Computed values

Within DFT (r2SCAN), the (100) surface of perovskite TaCeN3 (Pnma, #62) is found to have a surface energy σ of 1.4 J/m2.

Within r2SCAN+rVV10, the (31-1) surface of monoclinic Sn2Be2As3P (C2, #5) is found to have a surface energy σ of 1.1 J/m2.

Within DFT (r2SCAN), the (20-23) surface of hexagonal Bi2ZrY2Se (P6_3/mmc, #194) (remark: perhaps lowered by a distortion) is found to have a surface energy σ of 0.9 J/m2.

Within r2SCAN+rVV10, the (100) surface of tetragonal BiCa2LiO (P4/mmm, #123) (remark: may be polar) is found to have a surface energy σ of 1.0 J/m2.

The (001) surface of tetragonal ZnFe (P4/mmm, #123) was studied in DFT (r2SCAN), where its surface energy σ equals 2.0 J/m2.

Within r2SCAN+rVV10, the (111) surface of monoclinic PoTeSe (P2_1/m, #11) (remark: perhaps lowered by a distortion) is found to have a surface energy σ of 0.3 J/m2.

Within DFT (r2SCAN), the (20-21) surface of FeCoSi (P-62m) is found to have a surface energy σ of 2.1 J/m2.

Within DFT (r2SCAN), the (001) surface of orthorhombic MoCo3N4 (Pmn2_1, #31) is found to have a surface energy σ of 1.3 J/m2.

The (001) surface of Nb4CrC4 (I4/m) (no spin) was studied in DFT (PBEsol), where its surface energy σ equals 2.1 J/m2.

The (241) surface of monoclinic AlFe7 (C2/m, #12) was studied in DFT (r2SCAN), where its surface energy σ equals 2.4 J/m2.

Within DFT (r2SCAN), the (001) surface of tetragonal Mn2MgLa2P2N2 (I4/mmm, #139) is found to have a surface energy σ of 1.3 J/m2.

Within DFT (r2SCAN), the (11-2) surface of monoclinic Ta3Fe5O15 (C2/c, #15) (remark: perhaps lowered by a distortion) is found to have a surface energy σ of 1.0 J/m2.

Within DFT (r2SCAN), the (100) surface of MnFeCo (Cmcm) is found to have a surface energy σ of 2.2 J/m2.

The (111) surface of tetragonal NaAsN2 (I-42d, #122) was studied in DFT (r2SCAN) (remark: may be polar), where its surface energy σ equals 1.4 J/m2.

The (121) surface of tetragonal SnZn2GeP4 (I-4, #82) was studied in DFT (r2SCAN), where its surface energy σ equals 0.9 J/m2.

Within DFT (r2SCAN), the (11-20) surface of rhombohedral BeCo2Ti (R-3m, #166) is found to have a surface energy σ of 2.5 J/m2.